Computed values

Task: estimate the r2SCAN+rVV10 result for the reaction Si-O + H2 → Si-H + H-O of one molecule with one Si-O bond in porous organosilicate glass (SiCOH) with two methyl groups to three Si (modelled as Si27C18O45H54) (at one 1.62 Å bond picked for a low transition state, with the attacked Si bonded to 3 O and 1 C, and the leaving O to 2 Si at an angle of 136° to the bond, in the product) (remark: the glass is a bond-switching model).
Answer: separation between the Si under attack and the departing O 3.31 Å, distance between the attacked Si and the attacking H of the molecule 1.47 Å, distance between the attacking H of the molecule and the transferred H 2.51 Å and interatomic distance between the departing O and the migrating H 0.97 Å

Q: What does r2SCAN+rVV10 give for the reaction Si-O + H2O → Si-OH + H-O of one molecule with one Si-O bond in non-crystalline Si4O5N2 (at one 1.67 Å bond picked for a low product, with the attacked Si bonded to 3 O and 1 N, and the leaving O to 2 Si at an angle of 91° to the bond, at the transition state) (remark: a learned potential made the glass; the highest of 3 saddles)?
A: The separation between the Si under attack and the departing O is 2.20 Å, the distance of the molecule's oxygen atom from the attacked silicon atom is 1.84 Å, the O(molecule)–H(transferred) distance is 0.99 Å and the interatomic distance between the departing O and the migrating H is 2.07 Å.

Q: What does r2SCAN+rVV10 give for the reaction Si-O + H2O → Si-OH + H-O of one molecule with one Si-O bond in non-crystalline MgSiO3 (at one 1.55 Å bond picked for a low transition state, with the attacked Si bonded to 4 O, and the leaving O to 1 Si and 1 Mg at an angle of 151° to the bond, at the transition state) (remark: a learned potential made the glass; other bonds change too; the attacked bond doesn't fully break)?
A: The separation between the Si under attack and the departing O is 1.64 Å, the distance of the molecule's oxygen atom from the attacked silicon atom is 2.29 Å, the O(molecule)–H(transferred) distance is 1.48 Å and the interatomic distance between the departing O and the migrating H is 1.05 Å.

Q: What does r2SCAN+rVV10 give for the reaction Si-O + H2O → Si-OH + H-O of one molecule with one Si-O bond in amorphous HfSiO4 (at one 1.65 Å bond picked for a low transition state, with the attacked Si bonded to 4 O, and the leaving O to 1 Si and 2 Hf at angles of 102° and 127° to the bond, in the product) (remark: a learned potential made the glass; other bonds change too; the attacked bond doesn't fully break)?
A: The separation between the Si under attack and the departing O is 1.86 Å, the distance of the molecule's oxygen atom from the attacked silicon atom is 1.77 Å, the O(molecule)–H(transferred) distance is 2.45 Å and the interatomic distance between the departing O and the migrating H is 0.99 Å.